Calculated properties

- RaAl₂Br₆ (R3): HSE06+D3(BJ) calculated band gap E_g 4.28 eV
- Zr₃TiTe₈ (R-3m): r2SCAN+D3(BJ) calculated band gap E_g 0.00 eV
- Li2Sn2Se3 (C2/m): HSE06 calculated band gap E_g 0.69 eV
- YScGa2N4 (C2/m): N12 calculated band gap E_g 1.40 eV
- PdZn2 (P-3m1): r²SCAN calculated band gap E_g 0.00 eV
- MgVO₃ (Cmcm), biaxially strained by +1.6% in the (100) plane, cell otherwise fixed: HSE06 calculated band gap E_g 4.00 eV
- CO₂ (carbon dioxide) (P4₂/mnm), P = 4 GPa: HSE06+D3 calculated band gap E_g 8.51 eV
- Lu₆AlGaN₂ (Fm-3m): HSE06 calculated band gap E_g 0.00 eV